Calculated properties

r²SCAN predicts that orthorhombic Ag$_{2}$Eu in Imma has a site moments (Eu) of 6.87 μB.
r²SCAN predicts that orthorhombic NaNb$_{3}$O$_{8}$ in Ibam has an electrons per atom (filled shells, Nb 4d) of 2.5, a band centre from the valence band top (filled shells, Nb 4d) of -3.75 eV, an electrons per atom (filled shells, O 2p) of 4.9 and a band centre from the valence band top (filled shells, O 2p) of -2.42 eV.
HSE06 gives Tb2Ti2O7 in Fd-3m (remark: 4f levels left out) a calculated least direct gap of 4.50 eV.
r²SCAN predicts that tetragonal Ga$_{4}$MgPd$_{2}$ in P4$_{2}$/mnm has a width of hyperbolic range of 0.00 eV and a mean interband ε2 from 800 to 2500 nm of 42.
r2SCAN shifted to the HSE06 gap predicts that Ca4ZnO5 in I4 has an onset of direct absorption at 1 per μm of 4.93 eV, a calculated onset above band gap of 0.05 eV, an onset of direct absorption at 10 per μm of 5.58 eV, a direct absorption at 589 nm of 0.00 per μm and an efficiency of an ideal solar cell 0.5 μm thick by direct absorption of 0.0 %.
r²SCAN gives orthorhombic Ir$_{5}$MnZr$_{6}$ in Cmmm a calculated band gap with spin-orbit coupling of 0.00 eV.
r2SCAN+U shifted to the HSE06 gap gives SrVF6 in P-1 an onset of direct absorption at 1 per μm of 3.46 eV, a calculated onset above band gap of 0.16 eV, an onset of direct absorption at 10 per μm of 6.08 eV, a direct absorption at 589 nm of 0.00 per μm and an efficiency of an ideal solar cell 0.5 μm thick by direct absorption of 0.7 %.
r²SCAN gives tetragonal RuSn$_{4}$Zn in I4/mcm a nearest neighbours (Ru–Zn) of 2.73 Å and a nearest neighbours (Ru–Sn) of 2.84 Å.